Computed values

compound; space group; functional; remark; number density of carriers of each sign without doping at 600 K [per cm³]; number density of carriers of each sign without doping at 900 K [per cm³]
TlScS2; P63/mmc; r²SCAN with spin–orbit coupling; The undoped crystal's own electrons and holes change the coefficient by 10 μV/K or more up to 10¹⁸ per cm³ at 900 K, and the second set's often at heavier doping and lower temperature too. Those values hang on the gap, and on giving electrons and holes the same relaxation time. r2SCAN usually makes a gap too narrow. HSE06 gives these bands a gap of 1.27 eV; 6.7e+15; 3.1e+17